{"formula": "Rh4CuIn5 (310) surface", "sg": "#83", "xc": "r2SCAN+rVV10", "WF [eV]": 4.67}
{"formula": "CuBe3Zn2", "sg": "R-3m", "xc": "r²SCAN", "heat of formation [eV/atom]": -0.06}
{"formula": "Zn2TeO5 (001) surface", "sg": "#63", "xc": "r²SCAN", "surface energy [J/m²]": 0.72}
{"formula": "MnGeO4", "sg": "#62", "xc": "r2SCAN+rVV10", "volume per atom [Å^3/atom]": 9.5}
{"formula": "(H3O)3Cd3(HCl)3I6ClF2", "sg": "#8", "xc": "HSE06", "computed min. direct gap [eV]": 3.49, "computed fundamental gap including spin–orbit effects [eV]": 2.93}
{"formula": "PbMn4O9", "sg": "#12", "xc": "r2SCAN+U+rVV10", "G [GPa]": 34, "Young's modulus E [GPa]": 86}
{"formula": "CaRh2B2", "sg": "#70", "xc": "r2SCAN+rVV10", "magnetic moment [μ_B/atom]": 0.00}
{"formula": "Mg2Ge3O8", "sg": "#31", "xc": "HSE06 (on a learned potential's structures, which DFT didn't relax again where its forces were small, with any size correction from that potential's own relaxations, and in HSE06's lattice)", "HSE06-calculated migration energy Em of Cu_i along the easiest route [eV]": 0.74}
{"formula": "Cr5N6", "sg": "#193", "case": "neutral V_N", "xc": "r²SCAN", "vacancy-induced change in total magnetic moment [Bohr magnetons]": 1}
{"formula": "Mo6Os7Ir2N3", "sg": "#8", "xc": "r²SCAN", "ρ [g/cm3]": 16.62, "energy relative to the most stable decomposition products [meV per atom]": 56, "atomisation energy per atom [eV/atom]": 6.86, "density of states at the Fermi energy [per eV per atom]": 0.54}
{"formula": "MgMoN2", "sg": "P63/mmc", "xc": "HSE06", "computed min. direct gap [eV]": 2.44, "computed fundamental gap including spin–orbit effects [eV]": 1.21, "ρ [g/cm3]": 6.48, "energy relative to the most stable decomposition products [meV per atom]": -234}
{"formula": "Ca2Cd15Al2Si6O32", "sg": "#2", "xc": "HISS", "computed difference between the lowest direct and fundamental band gaps (E_dir − Eg) in HISS [eV]": 0.01}